Simulation summary

crystal; symmetry; case; functional; remark; result
beta-trisilicon tetranitride; -; Ti_Si-P_Si complex, charge -2, spin 1/2, about C1 symmetry, nucleus: P with 3 N at 1.66 to 1.77 Å, part of the defect, 3.25 Å from the atom with the most spin; HSE06 hybrid DFT; -; "net spin on the atom (in its Voronoi cell) 0.009 electrons; net s spin on the atom (in its PAW sphere) 0.002 electrons; net p spin on the atom (in its PAW sphere) 0.008 electrons"
HfSiO4; I41/amd; F on O's site next to a vacancy of O, charge -2, spin 1/2, about Cs symmetry, nucleus: Si with 2 O at 1.75 Å and 1 Hf at 2.51 Å, 2.51 Å from the atom with the most spin; DD-PBE0 on HSE06 geometries; -; net spin on the atom (in its Voronoi cell) 0.235 electrons
quartz-type germanium(IV) oxide; -; Ti_Ge, charge +1, spin 1/2, about C1 symmetry, nucleus: Ti with 4 O at 1.76 to 1.99 Å, part of the defect, 1.99 Å from the atom with the most spin; DD-PBE0 on HSE06 geometries; a lower, rearranged state exists; net spin on the atom (in its Voronoi cell) -0.036 electrons
monoclinic HfO2; P21/c; Lu on Hf's site next to interstitial Li, charge +1, spin 1/2, about C1 symmetry, nucleus: Lu with 7 O at 2.18 to 2.31 Å and 1 Li at 2.60 Å, part of the defect, 2.31 Å from the atom with the most spin; PBEsol on HSE06 geometries; -; net spin on the atom (in its Voronoi cell) 0.011 electrons
rutile tin(IV) oxide; -; Nb_Sn-Ga_Sn complex, charge +1, spin 1/2, about Cs symmetry, nucleus: Nb with 6 O at 1.86 to 2.09 Å, part of the defect, 4.81 Å from the atom with the most spin; DD-PBE0 on HSE06 geometries; -; net spin on the atom (in its Voronoi cell) 0.000 electrons
4H-carborundum; -; Si_C-Cl_C complex, 4H polytype, charge +2, spin 1/2, on the hexagonal site of C and the quasi-cubic site of C, about Cs symmetry, nucleus: Si with 4 C at 1.88 to 1.89 Å and 1 Si at 2.64 Å, 2.64 Å from the atom with the most spin, mean of 2 alike; HSE06 hybrid DFT; -; "net spin on the atom (in its Voronoi cell) 0.047 electrons; net s spin on the atom (in its PAW sphere) 0.003 electrons; net d spin on the atom (in its PAW sphere) 0.013 electrons"
zincblende gallium monophosphide; -; O_P-Mg_Ga complex, charge -1, spin 1/2, about Cs symmetry, nucleus: Ga with 4 P at 2.35 to 2.36 Å, 3.87 Å from the atom with the most spin, mean of 2 alike; HSE06 hybrid DFT; -; "net spin on the atom (in its Voronoi cell) 0.028 electrons; net s spin on the atom (in its PAW sphere) 0.009 electrons; net p spin on the atom (in its PAW sphere) 0.012 electrons; net d spin on the atom (in its PAW sphere) 0.005 electrons"
diamond cubic elemental silicon; -; Feᵢ-Au_Si complex, charge +1, spin 1, about Cs symmetry, nucleus: Si with 4 Si at 2.34 to 2.40 Å and 1 Fe at 2.57 Å, 2.57 Å from the atom with the most spin; DD-PBE0 on HSE06 geometries; may be spin-contaminated; net spin on the atom (in its Voronoi cell) 0.026 electrons
α-Al2O3; R-3c; Mg on Al's site next to Y on Al's site, charge +2, spin 3/2, about C1 symmetry, nucleus: Y with 8 O at 2.07 to 3.00 Å, part of the defect, 3.05 Å from the atom with the most spin; PBEsol on HSE06 geometries; -; net spin on the atom (in its Voronoi cell) 0.021 electrons
monoclinic gallium sesquioxide; -; V_O-Ca_Ga complex, charge +3, spin 1, on the Ga site with 4 O at a mean 1.84 Å and the O site with 3 Ga at a mean 1.91 Å, about C1 symmetry, nucleus: Ga with 4 O at 1.82 to 1.86 Å, 3.38 Å from the atom with the most spin; DD-PBE0 on HSE06 geometries; -; net spin on the atom (in its Voronoi cell) -0.002 electrons
cubic yttrium sesquioxide; Ia3̄, No. 206; Ge_Y-Ca_Y complex, charge +1, spin 1/2, on the Y site with 6 O at a mean 2.28 Å and the Y site with 6 O at a mean 2.28 Å, about C1 symmetry, nucleus: Y with 6 O at 2.20 to 2.46 Å, 2.23 Å from the atom with the most spin; PBEsol on HSE06 geometries; -; net spin on the atom (in its Voronoi cell) -0.012 electrons
ordered Hf₀.₅Zr₀.₅O₂; Pc, No. 7; Hᵢ-Ti_Hf complex, polar orthorhombic phase, Hf and Zr in alternate (001) planes, charge -2, spin 1/2, about C1 symmetry, nucleus: Ti with 7 O at 2.05 to 2.51 Å, part of the defect and with the most spin; PBEsol on HSE06 geometries; -; net spin on the atom (in its Voronoi cell) 0.850 electrons